formula; space group; system; functional; CBM effective mass [m₀]
Ga2AlBN4; Pm; -2% biaxial strain in the (001) plane; PBE; 0.36